Calculated properties

With PBEsol, we obtain for a neutral Cu vacancy defect in Zr4PtCu in I422 (Cu-rich growth conditions) a formation energy of 1.43 eV. Calculations on In15WSe16S8 in Cm with r2SCAN+rVV10 yield a V/N of 31.8 Å³/atom. Calculations on K4Ta3O10 in I4/mmm with r2SCAN yield a K0 of 121 GPa. Calculations on titanium monosulfide in P-6m2 with r2SCAN+rVV10 yield a net magnetic moment μ of 0.00 μB/atom. Calculations on Y8Ni8CuBi7 in F-43m with HSE06 yield a computed energy band gap of 0.00 eV. Calculations on La4Sb3S in P2/c with r2SCAN yield a K0 of 60 GPa. With PBEsol, harmonic, we obtain for Sc8Te in I4/mmm a lowest zone-centre optic phonon wavenumber calculated with PBEsol (negative when imaginary) of 90 cm⁻¹, a highest Γ-point phonon frequency without LO-TO splitting (PBEsol) of 209 cm⁻¹, a min ωph(q) over cell-doubling q (PBEsol, < 0 if imaginary) of 64 cm⁻¹, a largest imaginary phonon frequency from PBEsol (shown as negative, 0 if none) of 0 cm⁻¹, a maximum phonon frequency (PBEsol) of 229 cm⁻¹ and a PBEsol mean phonon frequency ⟨ω⟩ of 150 cm⁻¹. With r2SCAN, we obtain for NiRhP in P4/nmm an E_form of -0.71 eV per atom.